First-principles data

- Hf6TiMoC6N2 (space group Imm2): r²SCAN density of states within about 0.4 eV of the Fermi level 0.287 states/eV per atom, energy of mixing from Hf3MoC3N and Hf3TiC3N in the Amm2 structure 1.111 meV/atom
- A15 trivanadium silicide (space group Pm-3n, #223): WC density of states within about 0.4 eV of the Fermi level 1.270 states/eV per atom
- Ni6BSi2 (space group P31m), Ga substituting for Si, 1 in 6: HSEsol density of states within about 0.4 eV of the Fermi level 0.300 states/eV per atom
- SnSc4SbTe2 (space group P2/m, #10), Br_Te center (site 1 of 2), 12.5% Br: GGA-PBEsol density of states within about 0.4 eV of the Fermi level 0.414 states/eV per atom
- YAsTe (space group P4/nmm, #129), As_Te⁰ center, 48-atom cell: HISS (remark: doubtful: the cells may differ in a second way, such as a distortion that only some of them made, so their differences needn't come from the stated change) density of states within about 0.4 eV of the Fermi level 0.185 states/eV per atom
- TiHf2Ge2 (space group P4/mbm, #127), N_i⁰ center, 30-atom cell: r2SCAN+SOC density of states within about 0.4 eV of the Fermi level 0.563 states/eV per atom
- ordered CdSnSe0.25S1.25Te0.5 (space group I4mm, #107): r²SCAN density of states within about 0.4 eV of the Fermi level 0.126 states/eV per atom
- Nb4Ta2CN5 (space group C2/m, #12), C_N⁰ center (next to 5 Nb and 1 Ta), 36-atom cell: GGA-PBEsol density of states within about 0.4 eV of the Fermi level 0.297 states/eV per atom
- ZrScBa2O6 (space group Fm-3m, #225), Ti_Zr center, 1 in 4: GGA-PBEsol (remark: doubtful) density of states within about 0.4 eV of the Fermi level 0.659 states/eV per atom
- AlCo4Mn3 (space group I4/mmm, #139): vdW-DF2 density of states within about 0.4 eV of the Fermi level 0.687 states/eV per atom, spin polarisation near the Fermi level 74.56 %, largest spin moment on one atom 2.847 μB
- Sr2Au4Ga3Al (space group C222), Ag substituting for Au (site 3 of 3), 1 in 12: r²SCAN density of states within about 0.4 eV of the Fermi level 0.407 states/eV per atom
- L10 PtCo (space group P4/mmm, #123), Si_Pt center, 1 in 16: r²SCAN density of states within about 0.4 eV of the Fermi level 0.786 states/eV per atom, spin polarisation near the Fermi level -64.19 %, net spin moment of the cell 38.07 μB, largest spin moment on one atom 2.187 μB
- Al3ZnSc3Ge2 (space group P31m, #157), Si_Ge center, 1 in 6: r2SCAN+SOC density of states within about 0.4 eV of the Fermi level 0.431 states/eV per atom
- Pt5MgP (space group P4/mmm, #123), As_P center, 1 in 4: r²SCAN density of states within about 0.4 eV of the Fermi level 0.393 states/eV per atom
- ordered LaPt2Sn0.5Si1.5 (space group C222, #21): r2SCAN+rVV10 density of states within about 0.4 eV of the Fermi level 0.477 states/eV per atom
- Co4IrTi (space group F-43m, #216), Nb_Ti center, 12.5% Nb: BEEF-vdW density of states within about 0.4 eV of the Fermi level 1.237 states/eV per atom, spin polarisation near the Fermi level -56.11 %, net spin moment of the cell 46.72 μB, largest spin moment on one atom 1.487 μB
- cubic Laves phase Rh2La, Fe_Rh center, 1 in 16: HSE (remark: doubtful) density of states within about 0.4 eV of the Fermi level 0.441 states/eV per atom
- Y2Pd3AgAl4 (space group P-4m2), neutral Pd vacancy (4-fold site), 30-atom cell: AM05 density of states within about 0.4 eV of the Fermi level 0.621 states/eV per atom
- La2Ir4Sn3Sb (space group P-4m2), neutral O interstitial, 30-atom cell: HSE density of states within about 0.4 eV of the Fermi level 0.309 states/eV per atom
- Sn6LaMg (space group P4/mmm, #123), Mg_La⁰ center, 32-atom cell: vdW-DF2 density of states within about 0.4 eV of the Fermi level 0.471 states/eV per atom
- In3La12Mg (space group P4/mmm, #123), V_La⁰ center (site 1 of 5), 32-atom cell: r2SCAN+SOC density of states within about 0.4 eV of the Fermi level 1.156 states/eV per atom
- MnCuTe2 (space group P-4m2, #115), Cu_Mn⁰ center, 32-atom cell: LDA density of states within about 0.4 eV of the Fermi level 0.557 states/eV per atom, spin polarisation near the Fermi level 44.77 %, net spin moment of the cell 26.45 μB, largest spin moment on one atom 4.398 μB
- Ag2PdMg4 (space group R-3m, #166), Mg_Pd⁰ center, 28-atom cell: rev-vdW-DF2 density of states within about 0.4 eV of the Fermi level 0.328 states/eV per atom
- SnInNi3Se2 (space group R-3m, #166), V_Sn⁰ center, 28-atom cell: GGA-PBEsol density of states within about 0.4 eV of the Fermi level 0.534 states/eV per atom